Task: estimate the one-shot HSE06 on r2SCAN+rVV10 orbitals and geometries result for a free-standing (011) film of 8 cation layers cut from polar orthorhombic (Pca21) Hf0.5Zr0.5O2 (polar axis c, Hf and Zr in alternate planes, with 3 HF taken up on each face per 37 Å² cell) (remark: not checked against measurements; the bare film is only metastable; sensitive to the arrangement of H).
Answer: change in ionisation energy from the bare film (from the bulk band edge, mean of both faces) 1.41 eV